First-principles data

Compound & Space group & Theory & Remark & CBM effective mass [m₀] \\
\hline
Hg1 P2 Rb4 & #166 & PBEsol & - & 0.28 \\
AlNbO4 & I-4m2 & r2SCAN & doubtful & 0.57 \\
LiO2Cl & C2/c & PBEsol & - & 0.89 \\
Mg4 S5 Zn1 & #160 & AM05 & - & 0.24 \\
Rb1 Rh1 Se2 & #166 & PBEsol & - & 0.26 \\
Ca1 Na2 S1 Sn1 Te3 & #8 & HSE06 & - & 0.43 \\
Ca1 Cl4 Pb1 & #123 & r2SCAN-L & - & 0.46 \\
MgPb2SnS4 & C2/m & PBEsol & doubtful: the gap is so narrow that the bands may be inverted & 0.25 \\
KLiGeCl6 & F-43m & PBEsol & - & 0.42 \\
Cd1 Mg1 O4 Zn2 & #25 & LDA & - & 0.17 \\
Mg1 O6 W1 Zn2 & #146 & LDA & - & 1.28 \\
CdMg2Se2Te & Cmc21 & PBEsol & - & 0.15 \\
Bi1 Br3 Cl3 Hg1 Na1 & #1 & AM05 & - & 1.19 \\
Ca1 Cd1 H6 Ru1 & #8 & PBEsol & - & 0.71 \\
Ca1 Cl4 In1 Tl1 & #8 & r2SCAN & - & 0.62 \\
Cd1 Mg1 Se5 Zn3 & #44 & optPBE-vdW & - & 0.10 \\
Ga4 S1 Se2 Te1 & #8 & HSE06+D3(BJ) & doubtful & 0.34 \\
Sn2HfSiO8 & C2/m & mTASK & - & 0.34 \\
Ba1 Pd1 Te1 & #216 & PBEsol & - & 0.09 \\
H1 Hg1 P1 Si1 & #156 & rev-vdW-DF2 & - & 0.23 \\
K4 Na4 O1 S1 Se2 & #107 & LDA & - & 0.26 \\
Mg2Zn2SnGeO8 & C2/m & r2SCAN+D3(BJ) & - & 0.28 \\
Au2 Cs3 P2 Rb1 & #6 & HSE06 & doubtful & 0.43 \\
Na1 Sc1 Te2 & #160 & r2SCAN & - & 0.78 \\